Calculated properties

crystal & space group & system & theory & remark & hole effective mass (harmonic mean over directions) [m_0] \\
\hline
PtSi$_2$O$_4$ & P2$_1$/c, No. 14 & -3% strain along the [100] axis, no transverse cell relaxation & r²SCAN+rVV10 & doubtful & 0.698 \\
CsMnBr$_3$ & P6$_3$/mmc, No. 194 & (0001) biaxial strain, ε = +1% & r²SCAN & not the ground state; doubtful & 1.277 \\